DFT results

Crystal	Case	Method	Remark	Result
hydroxylated α-Al2O3(0001) (15.3 bridging OH/nm²)	C atom (in C9H17N2Zr; bonded to H, 2 C and Zr; one of 5 alike) of the adsorbed product of the step O-H* + ZrCp(NMe2)3 → O-Zr(C5H5)(NMe2)2* + HNMe2, θ = 0.73 nm⁻²	r2SCAN+rVV10	the product may have lower forms	d(C–H) 1.08 Å; length of the C–C bond 1.41 Å; d(C–Zr) 2.58 Å; vertical offset Δz from the highest non-H atom of the pre-adsorption surface 3.0 Å
NH2/NH-terminated a-Si3N4 (4.3 NH2 nm⁻², 4.3 NH nm⁻²)	C atom (in C7H6O; bonded to H, O and C, and to N of the surface) of reacted benzaldehyde (inserted into a surface Si-N bond), θ = 0.86 nm⁻²	r2SCAN+rVV10	one small patch, and a learned potential made the glass; the surface is metastable, as it has a lower form; other products may be lower	d(C–H) 1.10 Å; d(C–O) 1.41 Å; length of the C–C bond 1.51 Å; C–N bond length to the surface 1.47 Å; vertical offset Δz from the highest non-H atom of the pre-adsorption surface -0.7 Å
amorphous SiO2 with 4.1 OH per nm²	C atom (in C7H18NSi, which has no bond to the surface; bonded to 2 H, N and C; one of 2 alike) of reacted trimethyl(pyrrolidino)silane (turned into C7H18NSi (with H from the slab, with no bond to the surface)), coverage 0.69 per nm²	r2SCAN+rVV10	one small patch, and a learned potential made the glass; the surface is metastable, as it has a lower form; other products may be lower	d(C–H) 1.09 Å; d(C–N) 1.50 Å; length of the C–C bond 1.52 Å; vertical offset Δz from the highest non-H atom of the pre-adsorption surface 0.7 Å
bare Mo(110)	C atom (bonded to H, 2 C and Mg; one of 2 alike) of intact adsorbed MgCp2, coverage 0.89 per nm²	r2SCAN+rVV10	partly dissociated, with a bond stretched by over 18%	d(C–H) 1.09 Å; C-C bond length (min) 1.38 Å; longest C–C bond length 1.46 Å; d(C–Mg) 2.26 Å; vertical offset Δz from the highest non-H atom of the pre-adsorption surface 3.5 Å
Ir(111) with one fcc-bound O atom per four top-layer Ir atoms (2×2 periodicity)	C atom (bonded to 2 H and 2 C; 4.1 Å above the adsorbate-free surface's top heavy atom) of intact adsorbed Ru(EtCp)2, θ = 0.98 nm⁻²	r2SCAN+rVV10	partly dissociated, with a bond stretched by over 18%	d(C–H) 1.09 Å; C-C bond length (min) 1.49 Å; longest C–C bond length 1.53 Å
bare NiSi(010), in the setting Pnma, whose b is the shortest axis	C atom (bonded to H and 2 C; one of 2 alike) of intact adsorbed MgCp2, coverage 0.89 per nm²	r2SCAN+rVV10	the thin slab distorts; the surface is metastable, as it has a lower form; partly dissociated, with a bond stretched by over 18%; at best metastable, as a reacted form is lower	d(C–H) 1.08 Å; C-C bond length (min) 1.37 Å; longest C–C bond length 1.44 Å; vertical offset Δz from the highest non-H atom of the pre-adsorption surface 3.2 Å
Si(111), with one H on each top Si atom	C atom (in C3H9Si; bonded to 3 H and Si; one of 3 alike) of the adsorbed product of the step Si-H* + SiMe3(NMe2) → Si-SiMe3* + HNMe2, coverage 0.87 per nm²	r2SCAN+rVV10	the product may have lower forms	d(C–H) 1.09 Å; d(C–Si) 1.87 Å; vertical offset Δz from the highest non-H atom of the pre-adsorption surface 3.2 Å
hydroxylated monoclinic HfO2(-111), with 2.3 terminal OH and 2.3 bridging OH per nm²	C atom (in C5H13O2Si; bonded to 3 H and C) of the adsorbed product of the step O-H* + Si(nPr)(OMe)3 → O-Si(nPr)(OMe)2* + MeOH, coverage 0.76 per nm²	r2SCAN+rVV10	the product may have lower forms	d(C–H) 1.09 Å; length of the C–C bond 1.52 Å; vertical offset Δz from the highest non-H atom of the pre-adsorption surface 4.3 Å
clean Ru(0001)	C atom (in C8H20N2Si; bonded to 3 H and C; one of 4 alike) of reacted SiH2(NEt2)2 (split into C8H20N2Si (on Ru) and 2 × H (on Ru)), θ = 0.63 nm⁻²	r2SCAN+rVV10	other products may be lower	d(C–H) 1.09 Å; length of the C–C bond 1.52 Å; vertical offset Δz from the highest non-H atom of the pre-adsorption surface 4.4 Å
amorphous InGaZnO4 with 6.9 OH per nm²	C atom (bonded to 3 H and Si; one of 3 alike) of intact adsorbed SiMe3Cl, coverage 0.86 per nm²	r2SCAN+rVV10	one small patch, and a learned potential made the glass; the surface is metastable, as it has a lower form; partly dissociated, with a bond stretched by over 18%; at best metastable, as a reacted form is lower	d(C–H) 1.09 Å; d(C–Si) 1.87 Å; vertical offset Δz from the highest non-H atom of the pre-adsorption surface 0.9 Å
(111) surface of TiN with a full oxygen overlayer where the next nitrogen layer would lie and hydrogen on every third oxygen atom	C atom (bonded to 3 H and O; one of 4 alike) of intact adsorbed Hf(OMe)4, θ = 1.08 nm⁻²	r2SCAN+rVV10	an idealized termination	d(C–H) 1.09 Å; d(C–O) 1.42 Å; vertical offset Δz from the highest non-H atom of the pre-adsorption surface 3.2 Å